Computed values

According to PET-OMat-S (machine-learned potential), NiCo2Fe5 (I4/mmm, #139) (-1% equibiaxial strain in (001)) has a volume of 11.4 Å³/atom.

According to HSE06, InPd3Ag3Sb (Imm2, #44) (+2.4% equibiaxial strain in (010)) has a volume of 18.1 Å³/atom.